According to r²SCAN, Nb at the Σ11 (113)[1-10] symmetric tilt grain boundary in bcc Mo (one solute atom per 0.99 nm²) (remark: not checked against measurements) has a segregation energy to the free surface, referenced to a substitutional solute in bulk Mo, without solute migration to another surface site after cleavage (negative favours segregation) of -0.09 eV.
At the r²SCAN level, interfacial Al in the Mo(110)/Si3N4(0001) coincidence interface (beta polymorph of Si3N4) (one solute atom per 1.05 nm², matched at 15:2 surface cells, rotated by 19.5°, Si3N4 strained by 3.6% and 1.5%) (remark: not checked against measurements; an idealized interface, with no sites tried inside the Si3N4; the fracture surfaces are metastable; may not be fully relaxed; includes a transfer of charge that parted faces wouldn't have) shows a free-surface segregation energy of a substitutional solute in bulk molybdenum, segregated to the Si3N4 fracture surface (negative if bound) of -2.87 eV.
At the r²SCAN level, manganese at the coincidence-lattice interface between Mo(110) and the Si-terminated (111) face of cubic 3C-SiC (one solute atom per 0.84 nm², matched at 6:5 surface cells, rotated by 19.5°, SiC strained by 2.3% and 0.2%) (remark: not checked against measurements; an idealized interface, with no sites tried inside the SiC; includes a transfer of charge that parted faces wouldn't have) shows a free-surface segregation energy of a substitutional solute in bulk molybdenum, segregated to the SiC fracture surface (negative if bound) of -0.45 eV.
At the r²SCAN level, Ti at the coincidence interface of Mo(110) with Ti-terminated TiN(111) (one solute atom per 0.98 nm², matched at 14:13 surface cells, rotated by 0.8°, TiN strained by 0.2% and -2.7%) (remark: not checked against measurements; an idealized interface, with no sites tried inside the TiN) shows an E_seg^FS, solute from a bulk substitutional site in Mo to the Mo fracture surface (negative = binding) of -0.11 eV.